{"compound": "Cu2SnGeTe4", "space_group": "Fmm2", "system": "on the lattice of Na2SnGeTe4", "method": "r2SCAN", "lowest optical phonon at the zone centre (negative if imaginary) [cm⁻¹]": -80.66}
{"compound": "trigonal TaNb3VN5 (tantalum niobium vanadium nitride)", "space_group": "P3m1", "method": "HSE06", "density of states within about 0.2 eV of the Fermi level [states/eV per atom]": 0.031}